{"formula": "Ba2NiTiO6", "sg": "P-3m1", "xc": "r2SCAN+U", "incompressibility [GPa]": 87}